At the PBEsol ΔSCF on r2SCAN+rVV10 geometries level, a C atom (bonded to 3 H and C; 0.4 Å above the adsorbate-free surface's top heavy atom) of intact adsorbed SiMe3(NEt2) on dried a-SiO$_{2}$ with strained, exposed Si atoms and 1.4 free OH groups per nm² (adsorbed at a surface density of 0.69 × 10¹⁴ per cm²) (remark: its lab check passed, but had no case like this; one small patch, and a learned potential made the glass; the surface is metastable, as it has a lower form) shows a BE(C 1s) relative to E$_{vac}$ of the surface prior to adsorption (single-line experimental calibration) of 290.44 eV.